Computed values

Si(100)-(2×1), with one Cl on each dimer atom, etch step (*Ge)SiCl3 + *Si-Cl → *Ge-*Si + SiCl4(g), where the two that stay were already bonded before the step (SiCl4 leaving, with a neighbour's Cl; once the site has reacted with 2 Cl2; Ge in place of two of the site's Si neighbours), 1.18 nm² cell
functional: rev-vdW-DF2//r2SCAN+rVV10
remark: r2SCAN+rVV10 missed its lab check on barriers; includes the strain of a crowded layer
activation energy: 0.28 eV
reverse barrier height referenced to the adsorbed products: 1.09 eV
highest overall barrier between any state and a later state, with the desorption step counted: 0.28 eV

α-quartz SiO2(0001) with 9.7 geminal silanols per nm², etch step (*O)SiF3 + FNO(g) → *ONO + SiF4(g) (FNO breaking the last Si-O back bond; once the site has reacted with 1 HF), 1.44 nm² cell
functional: r2SCAN+rVV10
remark: this method missed its lab check on barriers; a lower path may exist
ETS − E_intermediate: 0.95 eV
transition-state energy relative to the separated reactants: 0.54 eV
reverse activation barrier with respect to the adsorbed final state: 0.67 eV
maximum energy increase from any state to any later state along the reaction path, counting desorption: 0.95 eV

Ge(100)-(2×1), with one H on each dimer atom, etch step (*Ge)Ge(OH)3 + HF(g) → *GeH + GeF(OH)3(g) (HF breaking the last Ge-Ge back bond; once the site has reacted with 2 H2O), 1.28 nm² cell
functional: HSE06-D3(BJ)//r2SCAN+rVV10
remark: r2SCAN+rVV10 missed its lab check on barriers
reaction barrier measured from the adsorbed initial state: 2.07 eV
transition-state energy relative to the separated reactants: 1.54 eV